First-principles data

When In2Sc3Ga2As7 (space group I4mm) is calculated with r2SCAN, the density of electronic states g(E) within roughly 0.4 eV on either side of the Fermi level is 0.335 states/eV per atom.